Calculated properties

[PBE0] Pb2MgS2Se (P-3m1, #164), +3% biaxial strain in the (0001) plane: computed band-gap energy = 1.78 eV
[DFT-PBE] BiIn2SbTe6, two-dimensional crystal, -2% uniaxial strain along a shortest lattice vector: length of lattice vector a = 4.250 Å, unit cell dimension b = 7.525 Å, avg. NN distance rNN = 2.984 Å, out-of-plane distance between the outermost atoms = 7.391 Å, minimum first-shell distance around Sb = 2.973 Å, longest center-to-vertex distance in the Sb coordination polyhedron = 3.258 Å